MS-B86bl run on Mn4AlC in I422 finished: volume = 9.9 Å³ per atom
DFT-PBEsol run on Pb2CdSeTe2 in Imm2 finished: volume = 29.5 Å³ per atom
DFT (LDA) run on CoAl2 in Fm-3m finished: lowest optical phonon at the zone centre (negative if imaginary) = 287.9 cm⁻¹
DFT (r2SCAN) run on chalcopyrite CdSiP2, biaxially strained by -0.5% in the (001) plane finished: strain normal to the (001) plane = 0.600 %
SevenNet-l3i5 (machine-learned potential) run on hafnium tantalum titanium nitride (HfTa2TiN2) in Pm, No. 6 finished: volume = 13.6 Å³ per atom
DFT-PBEsol run on Sc-Au-Ag compound ScAuAg in I4mm, No. 107, uniaxially strained by -2% along [110] finished: calculated band gap = 0.00 eV
DFT-PBEsol run on CdGaSbS in R3m, No. 160, -2.4% (11-20) biaxial strain, out-of-plane dimension fixed finished: energy relative to the unstrained cell = 15.70 meV/atom, mean in-plane stress, positive in tension = -3.539 GPa
DFT (LDA) run on calcium tin telluride (Ca2SnTe3) in P-3m1, No. 164 finished: energy of formation = -1.19 eV per atom